DFT results

Q: What does DFT (r2SCAN) give for an O atom (bonded to 1 In and 3 Zn; 3.22 Å from the defect) at an O vacancy (charge 0; the missing O was bonded to 2 In and 2 Zn; nearest metals Zn at 1.6 Å, Zn at 1.7 Å, In at 1.9 Å, In at 2.6 Å and Ga at 3.4 Å) in a-InGaZnO (In:Ga:Zn = 2:1:2) (remark: such values missed their lab check; a learned potential made the glass)?
A: The quadrupole coupling C_Q of ¹⁷O is 1.52 MHz and the field-gradient asymmetry η is 0.59.

Task: estimate the DFT (r2SCAN) result for an O atom (bonded to 2 Ga and 1 Zn; 3.28 Å from the defect) at interstitial H (charge +1; as a hydroxyl; nearest metals Ga at 2.3 Å, Zn at 2.5 Å, Zn at 2.7 Å, In at 2.8 Å and In at 3.5 Å) in amorphous phase of InGaZnO₄ (270 K/ps quench) (remark: such values missed their lab check; a learned potential made the glass; includes a lasting rearrangement of the glass).
Answer: quadrupole coupling C_Q of ¹⁷O 5.98 MHz and field-gradient asymmetry η 0.63

Q: What does LAK on r²SCAN geometries give for an O atom (bonded to 4 Zn; to 1 In and 3 Zn without the defect; 2.30 Å from the defect) at interstitial H (charge -1; as a hydroxyl; nearest metals Zn at 2.5 Å, Zn at 2.6 Å, In at 2.7 Å, In at 2.8 Å and Zn at 2.9 Å) in a-InGaZnO (In:Ga:Zn = 1:1:4) (remark: such values missed their lab check; a learned potential made the glass; it may ionize in a larger cell; metals trap two of the electrons, and in HSE06 such forms are almost never as stable as charge +1)?
A: The quadrupole coupling C_Q of ¹⁷O is 3.10 MHz.

Q: What does LAK on r²SCAN geometries give for an O atom (bonded to 1 Ga and 2 Zn; 2.96 Å from the defect) at an O vacancy holding one H (charge -1; as H on metal; the missing O was bonded to 1 Ga and 2 Zn; nearest metals Ga at 1.8 Å, Zn at 2.0 Å, Zn at 2.6 Å, Zn at 3.2 Å and Zn at 3.7 Å) in a-InGaZnO (In:Ga:Zn = 1:1:2) (remark: such values missed their lab check; a learned potential made the glass; it may ionize in a larger cell; metals trap two of the electrons, and in HSE06 such forms are almost never as stable as charge +1; includes a lasting rearrangement of the glass)?
A: The quadrupole coupling C_Q of ¹⁷O is 4.42 MHz.